According to PBE, BaSrFeBiO6 (space group No. 216) (remark: not the ground state) has a magnetization M of 0.30 μ_B/atom.
According to PBEsol, FeMoAs2 (space group No. 31) (-4.5% biaxial strain in the (100) plane) has a magnetization M of 0.49 μ_B/atom.
According to r2SCAN, Sr2MnF6 (space group No. 64) has a magnetization M of 0.00 μ_B/atom.
According to WC, Gd2CF2 (space group P-3m1) has a magnetization M of 2.80 μ_B/atom.
According to PBE, NaYMn2O6 (space group No. 187) has a magnetization M of 0.60 μ_B/atom.
According to PBEsol, MoFeB2 (space group No. 109) has a magnetization M of 0.44 μ_B/atom.
At the PBE level, NbMn2Al (space group No. 225) (+1% biaxial strain in the (001) plane, other dimensions held) shows a magnetization M of 0.50 μ_B/atom.
At the PBE level, LiMn6P4 (space group R-3m) shows a magnetization M of 1.00 μ_B/atom.
At the r2SCAN level, BiWVO6 (space group No. 12) shows a magnetization M of 0.22 μ_B/atom.
At the PBEsol level, MoCr3O8 (space group No. 65) (at 3 GPa) shows a magnetization M of 0.66 μ_B/atom.
According to LAK, LaFeAl2O6 (space group P4/mmm) (remark: not the ground state) has a magnetization M of 0.50 μ_B/atom.
At the optB88-vdW level, MnFe2PtNi12 (space group No. 166) shows a magnetization M of 0.98 μ_B/atom.